[HSE06] Rb2Ni3S4 in Fmmm, orthorhombic, S_Ni^{0} (site 2 of 2), 36-site supercell: computed widest gap near the Fermi level = 2.279 eV, computed gap between filled and empty levels = 2.279 eV
[HSE06] Mg6CdZnO8 in C2/m, monoclinic, V_O^{0} (site 2 of 4), 32-site supercell: computed widest gap near the Fermi level = 2.861 eV, computed gap between filled and empty levels = 2.861 eV
[HSE06] ZrMoSe4, P_Se (next to 2 Mo and 1 Zr) in a sheet, substituted fraction x = 1/24 (remark: doubtful: a missing or small moment may come from starting with too little spin, or none): computed widest gap near the Fermi level = 0.534 eV, computed gap between filled and empty levels = 0.000 eV
[r2SCAN+rVV10] YInAl2N4 in I-4, tetragonal, V_Y^{0}, 40-site supercell: computed widest gap near the Fermi level = 0.850 eV, computed gap between filled and empty levels = 0.530 eV
[HSE06] FrTl2F7 in Cmmm, neutral H interstitial, 30-atom cell: computed widest gap near the Fermi level = 2.417 eV, computed gap between filled and empty levels = 2.417 eV, net spin moment of the cell = 1 μB, largest spin moment on one atom = 0.813 μB
[HSE06] rock-salt PbSe in Fm-3m, Na substituting for Pb, 12.5% Na: computed widest gap near the Fermi level = 0.511 eV, computed gap between filled and empty levels = 0.000 eV [expt.: undoped PbSe (Fm-3m): band gap = 0.27 eV (approximate)]
[HSE06] K2BaSnI6 in R3, rhombohedral, Cs_K (site 1 of 2), substituted fraction x = 1/6: computed widest gap near the Fermi level = 3.603 eV, computed gap between filled and empty levels = 3.603 eV
[HSE06] Cs2AgF5 in P4/mmm, tetragonal, V_F^{0} (5-fold site), 32-site supercell: computed widest gap near the Fermi level = 2.582 eV, computed gap between filled and empty levels = 1.492 eV, net spin moment of the cell = 1 μB, largest spin moment on one atom = 0.594 μB
[evGW0@PBEsol] CaAlSiN3 (calcium aluminum silicon nitride) in P21, monoclinic, O_i^{0}, 36-site supercell: computed widest gap near the Fermi level = 5.684 eV, computed gap between filled and empty levels = 5.684 eV [expt.: undoped CaAlSiN3 (orthorhombic, Cmc21): band gap = 4.91 eV]
[r2SCAN+D3(BJ)] In2Ga6P7As in R3m, rhombohedral, Sn_Ga (site 5 of 6), substituted fraction x = 1/18: computed widest gap near the Fermi level = 0.889 eV, computed gap between filled and empty levels = 0.000 eV
[LDA] MgCd3Te4 in Amm2, Zn substituting for Cd (site 1 of 2), 1 in 12: computed widest gap near the Fermi level = 0.809 eV, computed gap between filled and empty levels = 0.809 eV
[r2SCAN+D3(BJ)] NaTaN2 in I-42d, O substituting for N, 1 in 16 (remark: doubtful: the moment doesn't fit the electron count, so bands are partly filled on this k-mesh): computed widest gap near the Fermi level = 2.842 eV, computed gap between filled and empty levels = 0.000 eV
[LDA] Cd3ZnSeTe3 in Pmm2, orthorhombic, Ga_Cd (next to 1 Se and 3 Te), substituted fraction x = 1/12: computed widest gap near the Fermi level = 0.290 eV, computed gap between filled and empty levels = 0.000 eV
[LDA] ivsite (Na3HS2O8), P_O (site 2 of 8), substituted fraction x = 1/32 (remark: doubtful): computed widest gap near the Fermi level = 2.596 eV
[HSE06] wurtzite magnesium selenide in P63mc, hexagonal, I_Se, substituted fraction x = 1/36: computed widest gap near the Fermi level = 3.492 eV, computed gap between filled and empty levels = 0.000 eV [expt.: undoped MgSe (zinc blende, F-43m): band gap = 4.05 eV (300 K)]
[HSE06] Na2SnF6 (sodium hexafluorostannate(IV)) in P-31m, trigonal: computed widest gap near the Fermi level = 7.729 eV, computed gap between filled and empty levels = 7.729 eV